- rubidium hexafluorohafnate in P-3m1: r²SCAN (remark: without LO-TO splitting) highest phonon wavenumber at q = 0 (without LO–TO splitting) 589 1/cm
- Cs2LiNd(BO3)2 in Pbcm: r²SCAN (remark: without LO-TO splitting) highest phonon wavenumber at q = 0 (without LO–TO splitting) 1351 1/cm